According to r2SCAN with half a core hole, an O atom (neighbours Ga at 1.84 Å (which has 4 O), Ga at 1.85 Å (4 O), In at 2.16 Å (5 O); 2.94 Å from the defect) at an O vacancy (charge 0; the missing O was bonded to 2 Ga and 1 Zn; nearest metals Zn at 1.4 Å, Ga at 1.7 Å, Ga at 2.8 Å, Ga at 3.6 Å and In at 3.7 Å) in amorphous InGaZnO4 of low density (5.24 g/cm³) (remark: such values missed their lab check; a learned potential made the glass) has a shift of the onset of the O K-edge absorption (relative to the same atom without the defect) of -0.36 eV and a shift of the centroid of the O K-edge absorption (relative to the same atom without the defect) of -0.02 eV.